DFT results

When VPt₃Se₆Te₂ (space group P3̄m1) is calculated with r2SCAN+rVV10, the near-Fermi-level density of states (DOS, window half-width ≈ 0.4 eV) is 0.408 states/eV per atom, the electron spin polarization in an energy window around E_F is 53.28 % and the maximum spin magnetic moment on a single atom is 1.807 Bohr magnetons.
When Ir at the Pt position (IrPt) in YbPt₃ (space group Pm3̄m) (1 of 24 replaced) is calculated with optB88-vdW (remark: 4f moments left out), the near-Fermi-level density of states (DOS, window half-width ≈ 0.4 eV) is 0.774 states/eV per atom, the net spin magnetisation per cell is 0.002 Bohr magnetons and the maximum spin magnetic moment on a single atom is 0.000 Bohr magnetons.
We ran EV93 on SnGe₆ (space group R3̄m) and found that its near-Fermi-level density of states (DOS, window half-width ≈ 0.4 eV) is 0.038 states/eV per atom.
We ran DFT (PBEsol) on a neutral Li self-interstitial (Liᵢ) in Li₂HgHF₆ (space group C2/m) (periodic cell with 30 atoms) and found that its near-Fermi-level density of states (DOS, window half-width ≈ 0.4 eV) is 0.207 states/eV per atom.
When a neutral S antisite on the Rh site (SRh) in Rh₃Bi₂S₂ (space group I2₁3) (periodic cell with 28 atoms) is calculated with DFT (r2SCAN), the near-Fermi-level density of states (DOS, window half-width ≈ 0.4 eV) is 0.441 states/eV per atom.
We ran optB88-vdW on a neutral missing Hf atom (VHf) (site 4 of 4) in ordered HfSe₁.₇₅Te₀.₂₅ (space group P3m1) (periodic cell with 36 atoms) and found that its near-Fermi-level density of states (DOS, window half-width ≈ 0.4 eV) is 0.326 states/eV per atom.
When YCu4Ga (space group Cmmm) is calculated with r2SCAN+D3(BJ)-ATM, the near-Fermi-level density of states (DOS, window half-width ≈ 0.4 eV) is 0.454 states/eV per atom.
We ran DFT (PBEsol) on a neutral In self-interstitial (Inᵢ) in Mg₁₂PtIn₃ (space group P4/mmm) (periodic cell with 32 atoms) and found that its near-Fermi-level density of states (DOS, window half-width ≈ 0.4 eV) is 0.397 states/eV per atom.
We ran DFT (PBEsol) on CoNi₃Mn₄ (space group Im3̄m) and found that its near-Fermi-level density of states (DOS, window half-width ≈ 0.4 eV) is 0.734 states/eV per atom, its electron spin polarization in an energy window around E_F is -2.53 % and its maximum spin magnetic moment on a single atom is 3.366 Bohr magnetons.
When a neutral Ge-on-Al antisite (next to 1 Al and 2 Ge) in Sr3Al2SnGe (space group Imm2) (35-atom cell) is calculated with hybrid DFT (HSE06), the near-Fermi-level density of states (DOS, window half-width ≈ 0.4 eV) is 0.268 states/eV per atom.
We ran DFT (r2SCAN) on I substituting for Se (site 2 of 2) in Y8GaSe4S3 (space group R-3m) (25% I) and found that its near-Fermi-level density of states (DOS, window half-width ≈ 0.4 eV) is 0.330 states/eV per atom.
When Co at the Fe position (Co(Fe)) in V₆FeIr (space group Pm3̄) (1 of 4 replaced) is calculated with DFT (r2SCAN), the near-Fermi-level density of states (DOS, window half-width ≈ 0.4 eV) is 0.725 states/eV per atom.
We ran BEEF-vdW on LaPtSi (space group Fdd2) and found that its near-Fermi-level density of states (DOS, window half-width ≈ 0.4 eV) is 0.665 states/eV per atom.
We ran DFT (PBEsol) on Ti₆CN₂ (space group P4₂/mnm) and found that its near-Fermi-level density of states (DOS, window half-width ≈ 0.4 eV) is 0.549 states/eV per atom.
When Mg₁₄GaSn (space group P4/mmm) is calculated with DFT (PBEsol), the near-Fermi-level density of states (DOS, window half-width ≈ 0.4 eV) is 0.409 states/eV per atom.
When Ca4Ni3Bi8 (space group P-4m2) is calculated with optB88-vdW, the near-Fermi-level density of states (DOS, window half-width ≈ 0.4 eV) is 0.676 states/eV per atom.
When Cl at the Te position (ClTe) in Hf₃S₃Se₂Te (space group P3m1) (1 of 4 replaced) is calculated with rVV10, the near-Fermi-level density of states (DOS, window half-width ≈ 0.4 eV) is 0.257 states/eV per atom.
When Ti₈AlS₉ (space group R3m) (near configuration) is calculated with hybrid DFT (HSE06), the near-Fermi-level density of states (DOS, window half-width ≈ 0.4 eV) is 0.224 states/eV per atom.
We ran N12 on Hf at the Zr position (HfZr) in YZrMo₄ (space group F4̄3m) (1 of 4 replaced) and found that its near-Fermi-level density of states (DOS, window half-width ≈ 0.4 eV) is 0.908 states/eV per atom.
When Zn at the Ga position (ZnGa) (next to 5 Ga) in BaCoGa₆ (space group P4/mmm) (x_Zn = 4.17%) is calculated with hybrid DFT (HSE06), the near-Fermi-level density of states (DOS, window half-width ≈ 0.4 eV) is 0.348 states/eV per atom.
We ran HSEsol on HfNi2ZnAl4 (space group I4/mmm) and found that its near-Fermi-level density of states (DOS, window half-width ≈ 0.4 eV) is 0.291 states/eV per atom.
When Ti at the Mo position (TiMo) in TaMoAs₂ (space group P3̄m1) (1 of 9 replaced) is calculated with SCAN+rVV10, the near-Fermi-level density of states (DOS, window half-width ≈ 0.4 eV) is 0.409 states/eV per atom.
When a neutral Sb vacancy in TaPd9Sb2 (space group P4/mmm) (24-atom cell) is calculated with DFT (PBEsol), the near-Fermi-level density of states (DOS, window half-width ≈ 0.4 eV) is 0.434 states/eV per atom.
We ran rVV10 on Br at the Se position (BrSe) in TaMoS₃Se (space group R3m) (1 of 4 replaced) and found that its near-Fermi-level density of states (DOS, window half-width ≈ 0.4 eV) is 0.454 states/eV per atom.